Task: estimate the r2SCAN+SOC result for silver substituting for iridium (Ag_Ir) in Y2IrRh [No. 225] (1 in 8).
Answer: near-Fermi-level density of states (DOS, window half-width ≈ 0.4 eV) 0.418 states/eV per atom